formula, symmetry, system, theory, remark, principal component of A(¹⁷⁷Hf) with the smallest absolute value [MHz], ¹⁷⁷Hf principal hyperfine coupling constant (middle by magnitude) [MHz], hafnium-177 hyperfine interaction tensor eigenvalue farthest from zero [MHz]
HfZrO4, Pc, "vacancy of Zr, polar orthorhombic phase, Hf and Zr in alternate (001) planes, charge -1, spin 1/2, about C1 symmetry, nucleus: Hf with 7 O at 2.06 to 2.38 Å, 3.23 Å from the atom with the most spin", DFT-HSE06, the state is in doubt; the isotropic part lacks core polarization, -5.05, -5.15, -5.49
hafnon (HfSiO4), -, "substitutional P on the Si site (P_Si), charge 0, spin 1/2, about C2 symmetry, nucleus: Hf with 8 O at 2.11 to 2.28 Å, 3.72 Å from the atom with the most spin, mean of 2 alike", DFT-HSE06, this charge is never the stable one; the isotropic part lacks core polarization, 4.77, 4.91, 5.82
monoclinic HfO2, P21/c, "Al on Hf's site next to F on O's site, charge +1, spin 1/2, on the O site with 3 Hf at a mean 2.08 Å, about C1 symmetry, nucleus: Hf with 7 O at 2.02 to 2.28 Å, 2.12 Å from the atom with the most spin", DFT-HSE06, "a lower, rearranged state exists; the isotropic part lacks core polarization", -21.0, -22.1, -24.0